Calculated properties

r²SCAN+rVV10 predicts that CuS$_{2}$F (space group C222$_{1}$, orthorhombic) has a rms displacement along one axis at 298 K (Cu) of 0.118 Å, a rms displacement along one axis at 298 K (S) of 0.100 Å and a rms displacement along one axis at 298 K (F) of 0.121 Å. r2SCAN predicts that Pd$_{6}$Ag$_{5}$Sn intermetallic (space group P2/m, monoclinic) has an energy above hull of 19 meV/atom. HSE06 with a spin-orbit shift predicts that MoSi2N4 on BiClTe has a calculated lower sheet's gap of 1.337 eV and a calculated upper sheet's gap of 2.396 eV. r2SCAN gives the 197Au Mössbauer spectrum of LaPdAu (space group P-62m) a quadrupole splitting (Au) of 1.74 mm/s, a field gradient Vzz (Au) of 14.6 ×10²¹ V/m² and a field gradient's asymmetry (Au) of 0.89.